formula	symmetry	system	method	remark	result
reaction Ru(cymene)(tmm)* + O* → Ru(tmm)* + cyclo[C(CH(CH3)2)CH(O)CHC(CH3)CHCH]* on Ru(0001)	-	cymene: p-cymene, tmm: trimethylenemethane	harmonic transition-state theory on r2SCAN+rVV10//rev-vdW-DF2	the same calculation in rev-vdW-DF2 missed its lab check on barriers; the path may rise further; only an estimate, as no saddle converged	log10 k_fwd (s⁻¹ per site, unit coverages) at 200 °C -14.0; log10 k_fwd (s⁻¹ per site, unit coverages) at 300 °C -9.1; log10 k_fwd (s⁻¹ per site, unit coverages) at 400 °C -5.6; log10 of the backward rate constant in site⁻¹ s⁻¹ at 300 °C and unit coverages -23.6
Cl adsorbed on clean Ag(100), coverage 12.0 nm⁻²	-	in-plane supercell area: 1.33 nm2	r2SCAN+rVV10	a rebuilt layer, which a real surface needn't reach	pre-modification mean Bader charge, lifted surface Ag bonded to 3 added Cl -0.02 e; mean Bader charge after the modification, lifted surface Ag bonded to 3 Cl of the added atoms 0.51 e; average length of the intact Ag–Ag back bonds before surface modification, for a lifted surface Ag that binds 3 added Cl 2.882 Å; Ag–Ag distance following modification, averaged over the intact back bonds of a lifted surface Ag carrying 3 added Cl 2.987 Å
H-Ge(111) surface with each top Ge atom singly terminated	-	etch step (*Ge)3GeH + HF(g) + H2O(g) → (*Ge)2GeHF + *GeH + H2O(g) (HF breaking the Ge-Ge back bond, with H2O as the proton's relay), lateral cell size: 1.25 nm²	r2SCAN+rVV10	not checked against measurements	simultaneous adsorption energy of both reactant molecules (below zero when bound) -0.72 eV; energy of reaction for infinitely separated reactants and products 0.55 eV; ΔE (separated reactants → adsorbed products) 0.25 eV; E_des of the gaseous product 0.30 eV
N on O's site in amorphous In-Ga-Zn oxide (In:Ga:Zn = 1:4:1)	-	at an O site originally bonded to Ga at 1.81 Å, Ga at 1.93 Å, Ga at 1.94 Å	r²SCAN	a learned potential made the glass; not checked against measurements, and a related check on crystals missed; a single hole may be bound too weakly; one site in one model; includes a lasting rearrangement of the glass	transition level ε(−/0) measured down from the CBM 1.28 eV; transition level ε(−/0) measured from the VBM 0.80 eV
the reaction cyclo[C(CH2CH3)(SiH)CHCHCHCH]* → (EtCp)* + SiH* on Ni/Si-terminated NiSi(111)	-	-	r2SCAN+rVV10//rev-vdW-DF2	the same calculation in rev-vdW-DF2 missed its lab check; the surface itself rearranges	forward barrier E_a,fwd, referenced to the adsorbed reactant 0.59 eV
wurtzite GaN with Sc on 20.8% of the cation sites	-	stress-free, one quasi-random Ga38Sc10N48 cell	PBEsol	not checked against measurements	κ_⊥ (static, perpendicular to c, fixed strain) 10.85; low-frequency dielectric constant for E ∥ c, clamped cell 12.71
bare W(110)	-	H2O adsorbed on a full inhibitor layer of benzaldehyde (bound by benzaldehyde → C7H5O* + ½ H2; 2.0 per nm²), 1.48 nm² cell, gas at 10 Pa	transition-state theory on r2SCAN+rVV10	this method missed its lab check on layers' densities and losses; includes a rearrangement of the surface	log10 of the equilibrium fractional coverage by the intact molecule at 250 °C, ignoring reactions -7.3
clean Ir(111) surface	-	As atom (bonded to 3 Ir of the surface) of reacted AsH3 (split into As (on Ir) and 3 × H (on Ir)), adsorption density 0.98 nm⁻²	r2SCAN ΔSCF on r2SCAN+rVV10 geometries	its lab check passed, but had no case like this; its calibration, in a metal, may not carry over; other products may be lower	E_B(As 3d5/2) (E_F = 0, calibrated to one experimental line) 40.65 eV
Si(100)-(2×1), with one H on each dimer atom	-	etch step (*Si)2SiCl2 → the surface without it + SiCl2(g) (SiCl2 leaving; once the site has reacted with 1 HCl), 1.18 nm² cell	transition-state theory on HSE06-D3(BJ)//r2SCAN+rVV10 with a ωB97M-V cluster correction	r2SCAN+rVV10 missed its lab check on barriers; a spin crossing wasn't calculated; its electronic state is in doubt; the products lie above the transition state; the saddle may be that of another motion	log10 of the rate constant for crossing the barrier (in s⁻¹) at 25 °C -36.5; log10 of the rate constant for crossing the barrier (in s⁻¹) at 250 °C -14.5; log10 of the rate constant for crossing the barrier (in s⁻¹) at 600 °C -2.7
titanium nitride (TiN)	Fm-3m	shear displacement of 1/2[1-10] across the (111) slip plane	r²SCAN	not checked against measurements	unstable SFE with out-of-plane relaxation only 2407 mJ/m²; position of the unstable stacking fault as a fraction of the slip vector (normal relaxation only) 0.5; theoretical shear strength from the maximum slope of the γ-surface slip path, with relaxation only perpendicular to the slip plane 33.18 GPa
low quartz (SiO2)	-	pair made of a boron atom occupying a silicon lattice site and fluorine in an interstitial position, charge -1, spin 1/2, about C1 symmetry, nucleus: Si with 1 F at 1.64 Å and 4 O at 1.64 to 1.85 Å, 1.66 Å from the atom with the most spin	r2SCAN on HSE06 geometries	-	spin-up minus spin-down electron count in the atom's Voronoi cell -0.012 electrons
Sc-doped m-HfO2 (P21/c), 12.5 cat% Sc, with 3.12% compensating O vacancies	-	zero pressure, one Hf28Sc4O62 SQS	r2SCAN+rVV10	-	average clamped static dielectric constant 16.8; lowest eigenvalue of the clamped static dielectric tensor 14.4; middle eigenvalue of the static dielectric tensor at fixed strain 17.5; highest principal static relative permittivity at constant strain 18.4
4H-SiC	-	titanium in an interstitial position, global-minimum configuration found for each charge state	HSE06	the spin is unsure; not checked against measurements	hydrostatic strain-induced shift in formation energy for charge state q = 0 at ΔV/V = -1.5% 274 meV; hydrostatic strain-induced shift in formation energy for charge state q = 0 at ΔV/V = +1.5% -265 meV; ΔE_form (-2% biaxial strain, (001) plane, q = 0) 953 meV; ΔE_form (+2% biaxial strain, (001) plane, q = 0) -925 meV; change in defect formation energy at -1% strain under uniaxial stress along [100] for charge state 0, most favorable orientation 138 meV; change in defect formation energy at +1% strain under uniaxial stress along [100] for charge state 0, most favorable orientation -246 meV
bixbyite In2O3	Ia-3	N on O's site next to Si on In's site, charge +3, C1 symmetry, atom: the defect's Si, with 4 O and 1 N as neighbours	r²SCAN	-	single-atom spring constant k_max along the stiffest direction with all other atoms clamped 35.3 eV/Å²; self-force constant along the middle principal axis with the rest of the lattice frozen 34.9 eV/Å²; on-site force constant along the softest direction (all other atoms fixed) 15.8 eV/Å²
isolated neutral Si–Ge diatomic system	-	lowest state found, referenced to the free atoms	scalar-relativistic ωB97M-V	not checked against measurements	V(r = 0.5 Å) 889.2 eV; V(r = 0.6 Å) 510.4 eV; V(r = 0.7 Å) 290.0 eV; V(r = 0.8 Å) 170.5 eV; V(r = 0.9 Å) 105.0 eV; V(r = 1 Å) 67.23 eV
Ga-doped tetragonal (P42/nmc) ZrO2 with Ga on 6.25% of cation sites and compensating vacancies on 1.56% of O sites	-	polar-phase (001) in-plane lattice, ε_∥ = -3%, this phase in its lowest-energy epitaxial orientation, single quasirandom Zr30Ga2O63 supercell	LDA	not checked against measurements	short lattice constant of the pseudocubic cell 4.857 Å; median of the three pseudocubic lattice parameters 5.041 Å; longest pseudocubic lattice parameter 5.155 Å
fluorinated anatase TiO2(101), with 10.3 F per nm²	-	reaction TiCl* + F* + SiCl4(g) → TiCl2* + SiFCl3(g) at a top Ti atom (originally bonded to 4 O and 2 F), 1.16 nm² cell	RPBE//r2SCAN+rVV10	not checked against measurements; a state may be metastable	ΔE_rxn for the ligand-uptake step 0.11 eV
a-Si3N4 with 4.3 NH2/nm² and 4.3 NH/nm²	-	reaction N-H* + HfCp(NMe2)3 → N-Hf(C5H5)(NMe2)2* + HNMe2 (HfCp(NMe2)3 = (cyclopentadienyl)tris(dimethylamido)hafnium) at a full inhibitor layer of butylamine (bound by BuNH2 → C4H11N*; 1.7 per nm²), 1.16 nm² supercell, gas pressure 10 Pa	transition-state theory on rev-vdW-DF2//r2SCAN+rVV10	not checked against measurements; an unconfirmed saddle; its edge-sharing tetrahedra may be unusually reactive; one patch of a glass that a learned potential made; the slab has a lower form; with estimated vibrations	log10 of the rate constant from the adsorbed state in s⁻¹ at 250 °C -0.5
Cl-adsorbed monolayer MoS2 at a coverage of 2.9 Cl nm⁻²	-	in-plane supercell area: 1.40 nm2	r2SCAN+rVV10	a rebuilt layer, which a real surface needn't reach; this coverage is unstable against its neighbours, or a lower structure was missed	change in the vacuum level from the unmodified surface, with potentials aligned deep in the slab 0.42 eV
B at the Σ5 symmetric tilt grain boundary on the (210) plane with [001] tilt axis in fcc Cu	-	preferred interstitial site, areal solute density 1/0.86 nm⁻²	r²SCAN	this method missed its lab check	energy of the segregated solute minus that of the solute on an interstitial site in bulk Cu -1.61 eV
P substituting for Ru at the coincidence interface of RuAl(110) with Ti-terminated TiN(111)	-	one solute atom per 1.64 nm², matched at 13:21 surface cells, rotated by 11.3°, TiN strained by 1.7% and -1.2%	RPBE	the same calculation in r2SCAN missed its lab check; an idealized interface, with no sites tried inside the TiN; a lower, rearranged form isn't counted; the conductor would break within itself first	Rice-Wang change in work of separation per solute atom, solute on the TiN fracture surface (negative if embrittling) -1.89 eV
O-site F dopant in amorphous InGaZnO (In/Ga/Zn = 1/2/1)	-	O site, originally CN = 3 with r(O–Ga) = 1.82, 1.90 Å and r(O–In) = 2.20 Å	DD-PBE0	a learned potential made the glass; not checked against measurements; one site in one model; the ion has left its site, so it's more like an interstitial near a neutral vacancy	transition level ε(−/+) measured down from the CBM -0.24 eV
barium palladium silicide (BaPdSi)	P213	DFT-r2SCAN optimised crystal structure	r²SCAN	-	specific Sharvin conductance, (001) plane 0.158 ×10¹⁵ S/m²; specific Sharvin conductance, (110) plane 0.164 ×10¹⁵ S/m²; specific Sharvin conductance, (111) plane 0.166 ×10¹⁵ S/m²
the reaction MoOCl4(g) + 2 NH3(g) → Mo(s) + N2(g) + 4 HCl(g) + H2O(g)	-	-	RPBE//rev-vdW-DF2	this method missed its lab check, putting depositions too far uphill	ΔE_elec of reaction 2.29 eV; reaction free energy ΔG(T = 200 °C, p_i = 1 bar for each gas) -0.06 eV; reaction free energy ΔG(T = 300 °C, p_i = 1 bar for each gas) -0.46 eV; reaction free energy ΔG(T = 400 °C, p_i = 1 bar for each gas) -0.86 eV